{"compound": "MgAuBiTe3", "space_group": "P21/m", "system": "Na substituting for Mg, 1 in 4", "method": "hybrid DFT (HSE06)", "density of states within about 0.4 eV of the Fermi level [states/eV per atom]": 0.055}
{"compound": "(010) orthorhombic TaNbMnB4 surface", "space_group": "#44", "system": "thickness t = 6.4 Å", "method": "DFT (r2SCAN)", "net magnetic moment [μB per atom]": 0.41}
{"compound": "tetragonal Pd5ZnP", "space_group": "#123", "method": "hybrid DFT (HSE06)", "density of states within about 0.4 eV of the Fermi level [states/eV per atom]": 0.273}
{"compound": "ullmannite-type IrSbSe", "space_group": "P213", "system": "(001) surface, 12.4 Å film", "method": "HSE12", "electron affinity [eV]": 4.34}